DFT results

1. As in place of one Si atom 4.4 Å below the Si-terminated tetragonal MoSi2(112) surface: r²SCAN+rVV10 on rescaled rev-vdW-DF2 geometries (remark: the same calculation in rev-vdW-DF2 missed its lab check on pure metals) substitution energy of As for Si (As referenced to gas-phase AsH<sub>3</sub> minus 3/2 H<sub>2</sub>, Si to solid Si) 0.04 eV
2. Ti single atom on pristine GaSe monolayer, free-standing, adsorption site, 64-atom periodic sheet: HSE06+rVV10 on r²SCAN+rVV10 geometries highest occupied level relative to vacuum on the atom side -3.63 eV, LUMO energy referenced to vacuum at the atom-bearing face -3.13 eV
3. polar o-phase (Pca21) HfO<sub>2</sub> (100) film with 6 layers of metal ions and vacuum on both sides, polar c axis, +3% in-plane biaxial strain, unpassivated: r²SCAN+rVV10 (remark: this method missed its lab check; it may have no barrier to the lower form; only metastable) bulk-referenced out-of-plane strain between cation planes 1 and 2 (labeled from the surface, two-face average) 6.4 %, bulk-referenced out-of-plane strain between cation planes 2 and 3 (labeled from the surface, two-face average) 0.7 %, bulk-referenced out-of-plane strain between cation planes 3 and 4 (labeled from the surface, two-face average) 1.5 %
4. gas-phase reaction TaCl2(OiPr)3 → TaCl(OiPr)3 + Cl: a collision-limit estimate on ωB97M(2)//PBE0-D3(BJ) (remark: not checked against measurements) upper bound on log10(k∞/s⁻¹) at 200 °C -31.4, upper bound on log10(k∞/s⁻¹) at 300 °C -22.9, upper bound on log10(k∞/s⁻¹) at 400 °C -16.9
5. zincblende InP, gallium dopant on a phosphorus site, total spin moment of 2 μB in the 0 charge state and 1 μB in the -1 charge state: DD-r²SCAN (remark: the spin is unsure; the carrier changes its orbital on the way; from an extrapolated curve; such barriers missed their lab check, and real ones can be far lower) classical electron trapping barrier from configuration-coordinate potential energy curves, defect charge 0 before capture 0.14 eV, classical hole capture barrier at charge -1 from the configuration coordinate diagram 0.43 eV
6. clean Cu(111) surface, tricarbonyl(2,3-dimethylbutadiene)ruthenium adsorbed on a full inhibitor layer of aniline (bound by aniline → C6H6N* + ½ H2; 5.4 per nm²), cell footprint 1.48 nm², gas pressure set to 10 Pa: transition-state theory on rev-vdW-DF2//r²SCAN+rVV10 (remark: not checked against measurements; with estimated vibrations) log10 of the equilibrium fractional coverage by the intact molecule at 250 °C, ignoring reactions -11.3
7. amorphous TiO2 with 4.1 OH per nm², reaction [C2H3O2]* + HfCl4 → Cl* + [C2H3O2]HfCl3* at a full inhibitor layer of acetic acid (bound by AcOH + OH* → C2H3O2* + H2O; 4.1 per nm²), less one molecule per cell,, 1.46 nm² cell: HSE06-D3(BJ)//r²SCAN+rVV10 (remark: not checked against measurements; one patch of a glass that a learned potential made) E<sub>TS</sub> − E(separated reactants) -0.43 eV, surface reaction barrier starting from the adsorbed state 0.92 eV, reaction energy with the products still adsorbed, referenced to the separated reactants -1.44 eV
8. β-CSi, silicon vacancy complexed with an oxygen dopant on a carbon site, 3C polytype, charge +1, spin 3/2, about C3v symmetry, nucleus: O with 3 Si at 1.84 to 1.85 Å, part of the defect, 3.5 Å from the atom with the most spin: r²SCAN on HSE06 geometries (remark: a state with opposed spins is lower; not HSE06's ground state; in a test radical the isotropic part was over 25% off the all-electron value) isotropic part of the ¹⁷O hyperfine tensor -2.35 MHz, anisotropic ¹⁷O hyperfine coupling constant b (A∥ = a + 2b) -0.87 MHz
9. polar o-phase (Pca21) Hf<sub>0.5</sub>Zr<sub>0.5</sub>O<sub>2</sub> (101) film with 8 layers of metal ions and vacuum on both sides, polar axis: c, ordering: alternate Hf and Zr planes, adsorbate loading per face: 4 H<sub>2</sub>O per 37 Å²: r²SCAN+rVV10 (remark: not checked against measurements; it may have no barrier to the lower form; only metastable) mean bond distance to the cations for 3-coordinate OH on the positively polarised face 2.27 Å, mean Bader charge on OH bonded to 3 cations at the positive polar face -0.69 e, mean Bader charge of H2O bound to no cations (at the polarization's positive face) -0.02 e, average cation–H<sub>2</sub>O bond length for 1-fold coordinated H<sub>2</sub>O on the positive polar surface 2.28 Å, average Bader charge of H<sub>2</sub>O coordinated to 1 cation on the positively polarized surface -0.01 e
10. adsorbed Al atom on Al/Hf-terminated HfAl(111) (CrB structure), bulk-terminated, minimum-surface-energy termination: RPBE (remark: not checked against measurements) E<sub>form</sub>^eff (T = 300 °C, vs. bulk crystal at exact stoichiometry) 0.48 eV
11. H-capped Si(110) with H bonded 1:1 to the top-layer Si atoms, surface Si atom (bonded to 2 Si, and to 2 F of the adsorbate; 1.1 Å above the adsorbate-free surface's top heavy atom) beside reacted F2 (split into 2 × F (on Si)), θ = 0.80 nm⁻²: r²SCAN on r²SCAN+rVV10 geometries (remark: other products may be lower) Bader charge on Si in the ground state 1.45 e, QTAIM charge of Si in the presence of the core hole, including the hole's charge 0.94 e
12. reaction CCCHCHCC* → CHCHCC* + C2* on Si/Ti-terminated C54-TiSi2(131) (axes a < b < c): harmonic transition-state theory on RPBE//rev-vdW-DF2 (remark: the saddle has no imaginary mode on a rigid slab; a much lower path may exist; the saddle is mainly another motion than the bond's breaking) log10(k<sub>f</sub>/s⁻¹) at 200 °C -5.0, log10(k<sub>f</sub>/s⁻¹) at 300 °C -1.8, log10(k<sub>f</sub>/s⁻¹) at 400 °C 0.5, log10 of the reverse reaction rate per site in s⁻¹ at unit coverages and 300 °C -1.4
13. gaseous NEtMe, name: ethylmethylaminyl radical: ωB97M-V//ωB97X-D3(BJ) adiabatic electron affinity EA_ad 0.57 eV
14. interstitial H at the coincidence interface of Al-terminated θ-CuAl2(001) with Ti(0001), A = 1.08 nm² per solute, coincidence lattice of 3:15 surface meshes, azimuthal rotation 15°, Ti strained by 0.1% and -3.6%: RPBE (remark: the same calculation in r2SCAN missed its lab check; an idealized interface, with no sites tried inside the Ti; the partner has distorted; the interface was relaxed in a higher electronic state; the conductor would break within itself first) solute-induced change in the work of separation per solute atom in the Rice-Wang model, solute on the Ti side after fracture (negative = embrittling) -0.59 eV
15. bare Ta(110), ordered monolayer of the thiol C12H26S (R-SH → RS* + ½ H2, R = dodecyl), 5.21 molecules per nm², 2 per cell: BEEF-vdW on rev-vdW-DF2 geometries (remark: not checked against measurements) reaction energy per molecule relative to the uncoated surface and gas-phase molecules (negative = favorable) -2.98 eV, Φ<sub>bare</sub> 5.01 eV
16. reactant complex of the gas-phase reaction Al(CH3CH(CH3)O)(CH3)2 + Si(OH)2(OSiH3)2 → Al(OSi(OH)(OSiH3)2)(CH3CH(CH3)O)(CH3) + CH4, singlet; second reactant: a molecular model of a geminal silanol; surface modeled: silica: r²SCAN-D4//ωB97X-D3(BJ) (remark: not checked against measurements) enthalpy relative to the separated reactants at 298 K -106.6 kJ/mol
17. CH<sub>2</sub>ICH(ads) → CH<sub>2</sub>CH(ads) + I(ads) on the Mo(110) surface: harmonic transition-state theory on rev-vdW-DF2 (remark: this method missed its lab check on barriers; no saddle, as the path falls straight to the products; a reactant or product has no intact minimum) log10 of the reverse reaction rate per site in s⁻¹ at unit coverages and 300 °C -13.3
18. NiSi<sub>2</sub>(1 3 2) surface, structure: fluorite (C1), reconstruction: none, vicinal to: (111), terrace termination: full Si-Ni-Si layer, edge termination: second lowest in PBEsol energy at mid-range μ, least coordinated atom: Si (CN 5), Si surplus over bulk and terraces: 1 per period: DFT-PBEsol (remark: not checked against measurements) vacuum work function 4.76 eV
19. bare Si(100)-p(2x2) slab with buckled dimers compared with an amorphous HfO<sub>2</sub> slab terminated by 6.7 OH per nm², initial uptake of SiH4 with no inhibitor, precursor gas at 10 Pa: transition-state theory on HSE06-D3(BJ)//r²SCAN+rVV10 (no better than guessing on published processes) (remark: r2SCAN+rVV10 missed its lab check on sticking probabilities; first steps on ideal surfaces, not a film's selectivity; one patch of a glass that a learned potential made; this approach missed its lab check on selectivity) log₁₀ of the uptake rate on bare Si relative to that on HfO<sub>2</sub> (T = 400 °C) 5.0, log₁₀ of the uptake rate on bare Si relative to that on HfO<sub>2</sub> (T = 500 °C) 4.3, log₁₀ of the uptake rate on bare Si relative to that on HfO<sub>2</sub> (T = 600 °C) 3.0
20. amorphous In-Ga-Zn oxide (In:Ga:Zn = 1:3:6), O atom (bonded to 2 Ga and 1 Zn; 3.49 Å from the defect) at an O vacancy holding two H (charge +2; as one H on metal and a hydroxyl; the missing O was bonded to 1 In, 1 Ga and 1 Zn; nearest metals Ga at 2.1 Å, Zn at 2.5 Å, In at 2.7 Å, Zn at 3.3 Å and Ga at 3.5 Å): DFT-r2SCAN (remark: not checked against measurements; a learned potential made the glass; without the cell's charged background, about 0.2 eV higher per unit of positive charge; with the core hole its sign may differ) initial-state O 1s core-level binding energy shift relative to the O average in the defect-free film 0.01 eV, initial-state ΔBE(O 1s) vs. the same atom without the defect 0.07 eV
21. second intermediate in the aqueous cleavage of the Si-O bond of Si(OH)2F-OSi(OH)3 (a cluster model of SiO2) by NH2OH (by its O), 3 further explicit waters, etchant at 1 mol/L, associative path; at this point: adduct: B3LYP-D4/C-PCM d(Si–O) for the bond to the leaving group 1.881 Å
22. SH⁻ formation from gaseous Sc(SH)<sub>2</sub> by electron-induced ion-pair dissociation, leaving Sc(SH)⁺: B2GP-PLYP-D3(BJ)//ωB97X-D3(BJ) (remark: not checked against measurements) thermodynamic threshold energy at 0 K 8.02 eV
23. isolated neutral N–Rh diatomic system, ΔE = E<sub>pair</sub> − ΣE_atom, lowest electronic state identified: scalar-relativistic ωB97M-V (remark: not checked against measurements) energy relative to the separated atoms at R = 0.15 Å 10327.6 eV, energy relative to the separated atoms at R = 0.2 Å 6066.8 eV, energy relative to the separated atoms at R = 0.25 Å 3804.1 eV, energy relative to the separated atoms at R = 0.3 Å 2482.4 eV, energy relative to the separated atoms at R = 0.35 Å 1685.5 eV, energy relative to the separated atoms at R = 0.4 Å 1188.5 eV
24. bare, unpassivated NiSi(010) (space group No. 62, Pnma setting, b shortest), Cl atom (bonded to Si of the surface) of adsorbed atomic Cl, θ = 0.89 nm⁻²: RPBE ΔSCF on r²SCAN+rVV10 geometries (remark: its lab check passed, but had no case like this; the thin slab distorts; the surface is metastable, as it has a lower form) Cl 2p3/2 binding energy (referenced to the Fermi level, calibrated to one measured line) 198.67 eV
25. Ir(111) clean surface, reaction WCl5 → WCl4* + Cl* (dissociative adsorption), 1.02 nm² surface cell: transition-state theory on rev-vdW-DF2//r²SCAN+rVV10 (remark: r2SCAN+rVV10 missed its lab check on barriers) lg(k/s⁻¹), adsorbed state → TS, at 100 °C 9.4, lg(k/s⁻¹), adsorbed state → TS, at 200 °C 10.1, lg(k/s⁻¹), adsorbed state → TS, at 300 °C 10.6, lg(k/s⁻¹), adsorbed state → TS, at 400 °C 10.9
26. the reaction Ti(NH)I* → TiNI* + H* on N/Ti-terminated TiN(100): harmonic transition-state theory on optB88-vdW//rev-vdW-DF2 (remark: the same calculation in rev-vdW-DF2 missed its lab check on barriers; the barrier may be too low, as DFT didn't follow the whole path) log10(k<sub>f</sub>/s⁻¹) at 200 °C 3.6, log10(k<sub>f</sub>/s⁻¹) at 300 °C 5.1, log10(k<sub>f</sub>/s⁻¹) at 400 °C 6.2, log10 of the reverse reaction rate per site in s⁻¹ at unit coverages and 300 °C 11.7
27. hydrogenated amorphous silicon-carbon alloy (a-SiC:H) with 42 at.% H (model composition Si<sub>40</sub>C<sub>44</sub>H<sub>60</sub>), reaction Si-C + HF → Si-F + H-C of one molecule with one Si-C bond, one scissile bond of 1.9 Å picked for a low-energy TS, attacked Si centre bearing 4 C, departing C bearing 4 Si at 86°, 121° and 122° to the scissile bond: transition-state theory on r²SCAN+rVV10 (remark: not checked against measurements; the glass is a bond-switching model; may be several orders of magnitude too high; no tunnelling or back reaction) log10 of the rate constant in s⁻¹ from the pre-reaction complex at 25 °C -2.5, base-10 logarithm of the per-bond reaction rate in s⁻¹ under equilibrium with the gas phase (p = 1 bar, T = 25 °C) -2.8
28. complex of Ga(CH<sub>3</sub>)<sub>2</sub>Cl with Ti(CH<sub>3</sub>)Cl<sub>3</sub> formed when Ga(CH<sub>3</sub>)<sub>3</sub> and TiCl<sub>4</sub> exchange ligands in the gas phase, spin singlet: PW6B95-D3(BJ)//ωB97X-D3(BJ) (remark: not checked against measurements) enthalpy relative to the separated reactants at 298 K -51.1 kJ/mol
29. amorphous In-Ga-Zn-O (In:Ga:Zn = 2:1:1), O atom (neighbours Ga at 1.85 Å (which has 4 O), Zn at 1.95 Å (4 O), Zn at 2.05 Å (5 O), Zn at 2.07 Å (4 O); 2.57 Å from the defect) at interstitial H (charge -1; as H on metal; nearest metals Zn at 1.7 Å, Zn at 1.8 Å, In at 2.1 Å, In at 3.1 Å and In at 3.3 Å): LAK on r²SCAN geometries (remark: such values missed their lab check; a learned potential made the glass; usually not the lowest form at this charge; the sign means little, as η is near 1) oxygen-17 quadrupolar coupling C_Q -2.28 MHz, electric-field-gradient (EFG) asymmetry η 0.91
30. the gas-phase reaction Ru(C6H6)(cod) → Ru(C6H6) + cod, cod: 1,5-cyclooctadiene: a collision-limit estimate on ωB97M-V//PBE0-D3(BJ) (remark: not checked against measurements; unsure, as CCSD(T) disagrees) upper bound on log10(k∞/s⁻¹) at 200 °C -16.6, upper bound on log10(k∞/s⁻¹) at 300 °C -10.1, upper bound on log10(k∞/s⁻¹) at 400 °C -5.5
31. oxidative addition [Rh(Me-amd)(CO)] + H<sub>2</sub>O → [RhH(Me-amd)(OH)(CO)] in the gas phase, Me-amd: N,N'-dimethylacetamidinate: PBE0-D3(BJ)//ωB97X-D3(BJ) (remark: the same calculation in ωB97M-V missed its lab check on transition metals' reaction enthalpies) heat of reaction ΔH at 298 K -32.5 kJ/mol
32. sublimation Cu(O2CtBu)(s) → Cu(O2CtBu)(g), chain structure, P-1, Z = 10 (primitive cell): r²SCAN+rVV10//rev-vdW-DF2 (remark: the same calculation in rev-vdW-DF2 missed its lab check on differences between like compounds) electronic energy change on sublimation (no vibrational terms) 303.5 kJ/mol, enthalpy of sublimation at 298 K, estimated as the static sublimation energy minus 2RT 298.5 kJ/mol